Simulation summary

When gaseous MoO(OEt)4 is calculated with PBE0-D3(BJ), the shortest center-to-ligand Mo-O distance is 1.665 angstrom, the longest Mo-O bond length, centre to ligand is 1.905 angstrom, the intrinsic atomic orbital charge on the central Mo is 1.86 e and the q(Mo) of the central atom from Bader analysis is 2.80 e.